| Crystal | Space group | Case | Method | Remark | Result |
|---|---|---|---|---|---|
| CaCuO2 | Cmmm | - | TM | - | N(E) within ~0.2 eV of E_F 0.274 states/eV per atom |
| Ti4VN4 | I4/m | - | DFT (PBEsol) | - | N(E) within ~0.2 eV of E_F 0.468 states/eV per atom; Voigt–Reuss–Hill shear modulus 164.3 GPa; aggregate Young's modulus Y (VRH) 406.0 GPa; C11 496.9 GPa; C12 162.0 GPa; C13 110.9 GPa |
| BaSrMgGa2As4 | Cm | - | DFT (PBEsol) | doubtful | N(E) within ~0.2 eV of E_F 0.199 states/eV per atom |
| AuCuZn2 | Pmmn | biaxially strained by -2.4% in the (001) plane | r2SCAN meta-GGA | - | N(E) within ~0.2 eV of E_F 0.277 states/eV per atom |
| Sn3S2Se2Te2 | P3m1 | - | r²SCAN+D3(BJ) | - | N(E) within ~0.2 eV of E_F 0.214 states/eV per atom |
| HfMn4Zn | F-43m | - | DFT-LDA | - | N(E) within ~0.2 eV of E_F 1.186 states/eV per atom |
| Ni3FeS4 | I-42m | - | r2SCAN meta-GGA | - | N(E) within ~0.2 eV of E_F 0.907 states/eV per atom |
| MnCo2Ga3 | P4/mmm | - | HSEsol | doubtful: the run may have ended in a false, metastable or unconverged electronic or spin state | N(E) within ~0.2 eV of E_F 0.246 states/eV per atom; spin polarization near the Fermi level -21.09 %; highest spin moment of any atom 3.587 μ_B |